When substitutional Ru (RuGe) in α-germanium (at the measured lattice, charge -1, spin 1/2, about C3v symmetry, nucleus: Ge with 1 Ru at 2.37 Å and 3 Ge at 2.45 Å, 2.37 Å from the atom with the most spin) is calculated with DD-PBE0 on HSE06 geometries (remark: sensitive to the k-mesh; rough, as it's sensitive to the k-mesh; the isotropic part lacks core polarization), the isotropic ⁷³Ge hyperfine constant is -32.9 MHz and the uniaxial part (A∥ − A_iso)/2 of the Ge-73 hyperfine tensor is -2.40 MHz.
When a substitutional Pd impurity at the Si site (PdSi) in zincblende SiGe [F-43m, #216] (an ordered alloy, charge +1, spin 1/2, about C3v symmetry, nucleus: Ge with 4 Si at 2.40 to 2.41 Å, 7.96 Å from the atom with the most spin, mean of 3 alike) is calculated with PBEsol on HSE06 geometries (remark: sensitive to the k-mesh; the isotropic part lacks core polarization), the isotropic ⁷³Ge hyperfine constant is -3.55 MHz and the uniaxial part (A∥ − A_iso)/2 of the Ge-73 hyperfine tensor is -0.75 MHz.